We ran PET-MAD-S 1.6 (machine-learned potential) on a neutral antimony-on-germanium antisite defect (Sb_Ge) in a sheet of Ge2Sb2Se5 (36-atom cell, from the pure elements) and found that its formation energy is 0.1 eV.

We ran r2SCAN+rVV10 on a neutral cesium vacancy (V_Cs) in Cs2SnBrI5 (I4mm, no. 107) (36-atom cell, from the pure elements) (remark: doubtful: it includes the strain energy of another functional's geometry) and found that its formation energy is 5.0 eV.